DFT results

Cd8SSeTe6 (No. 160), neutral S_Te defect (site 3 of 6), relative to the pure elements, supercell of 48 atoms / PET-OMAD-S (machine-learned potential) / formation energy E_f -0.41 eV
Y3Ag2Al (No. 12) / PET-OMAD-S (machine-learned potential) / VRH shear modulus G 27.37 GPa / Young's modulus (Voigt–Reuss–Hill average) 72.25 GPa / isotropic Poisson ratio (VRH) 0.320 / polycrystalline P-wave velocity 4.108 km s⁻¹ / shear sound speed (polycrystalline) 2.115 km s⁻¹ / θ_D from elastic constants 247.8 K
ZrCoZn (No. 189), (10-10)-oriented surface, 5.9-Å-thick slab / HSE / work function Φ 3.67 eV
TaMoWReSe8 (Pmm2) / HSE06+D3(BJ) / enthalpy of formation -0.64 eV atom⁻¹
RhBi2 (P21/c), (001) surface, 12.3 Å film / mBEEF (remark: doubtful: it includes the strain energy of another functional's geometry) / surface energy 0.72 J/m^2
BaLaCuTe3 (No. 62) / HSE / theoretical maximum gap around the Fermi energy 1.442 eV / theoretical E_LUMO − E_HOMO 1.442 eV
Cs4PtO4 (No. 87), N_O defect, on 1 of 16 sublattice sites / r²SCAN / a 8.598 Å / lattice parameter c 5.978 Å / mean separation between the doped site and its nearest neighbour (NN) 1.773 Å / relative variation of the volume per atom 0.440 %
Sr2AlNbO6 (Fm-3m), Pd substituting for Nb, 1 in 4 / r²SCAN / a 7.772 Å / average distance from the dopant site to its 6 nearest neighbors 1.979 Å / relative variation of the volume per atom -0.578 %
Ga4NP2As (No. 8), (010)-oriented surface, 7.4-Å-thick slab / DFT-LDA / conduction band minimum below the vacuum level 4.23 eV
NiPSe3 (C2/m), sheet, 2 layers / GAM (remark: not the ground state) / N(E) within ~0.2 eV of E_F 0.461 states/eV per atom / spin polarization ratio near the Fermi energy 6.33 % / max. atomic spin moment m_s 1.049 μB
GdCu, (110) surface slab, ~12 Å thick, outermost Cu replaced by In / HSE / N(E) within ~0.2 eV of E_F 0.502 states/eV per atom / spin polarization ratio near the Fermi energy 13.69 % / max. atomic spin moment m_s 7.312 μB
Ba3SrAg (No. 221), Pd_Ag defect, x_Pd = 14.3% / WC / N(E) within ~0.4 eV of E_F 0.782 states/eV per atom
PtAgO2 (No. 10), (001)-oriented surface, 19.5-Å-thick slab / mTASK / work function Φ 5.14 eV
CaMg3F8 (No. 71) / HSE / crystal density 3.004 g cm⁻³ / average nearest-neighbor distance 2.018 Å / a 6.382 Å / cell parameter along the b axis 6.688 Å / lattice parameter c 6.864 Å / average distance d_avg from Mg to the 6 nearest atoms 2.025 Å
BaAlP2O8 (P-3m1), neutral P vacancy, 36-atom cell / GGA-PBEsol (remark: doubtful: the cell isn't fully relaxed) / N(E) within ~0.4 eV of E_F 0.483 states/eV per atom
Zn3Cd3SnGe5As12 (No. 1) / CAM-B3LYP (remark: doubtful: it includes the strain energy of another functional's geometry) / energy relative to the composition-weighted average of ZnCdGe2As4 and ZnCdSn2As4 in their P1 forms 3.280 meV atom⁻¹